{"formula": "Mn", "sg": "R3c", "xc": "DFT (r2SCAN)", "largest spin moment within a sphere [μB]": 3.60, "mean spin splitting in the top 1 eV of filled states [eV]": 0.040, "mean spin splitting in the bottom 1 eV of empty states [eV]": 0.033, "largest spin polarisation of a current [%]": 0.0, "best other order less best altermagnet [meV per magnetic atom]": 2.8, "measured": "Mn (α-Mn, I-43m): ordered moment = 1.78 μB (for Mn, second of four inequivalent Mn sites)"}
{"formula": "La3ScZn4", "sg": "P4/mmm", "xc": "DFT (r2SCAN)", "magnetisation [T]": 0.042, "spin polarisation at Fermi level [%]": 5}
{"formula": "La12Co5Ir", "sg": "C2/m", "xc": "r²SCAN+rVV10", "mean Bader charge (La) [e]": 0.80, "mean Bader charge (Co) [e]": -1.53, "mean Bader charge (Ir) [e]": -1.96}
{"formula": "Cr2IrN", "sg": "R3m", "xc": "DFT (r2SCAN)", "log moment slope with log volume": 1.69, "hydrostatic bulk modulus [GPa]": 228}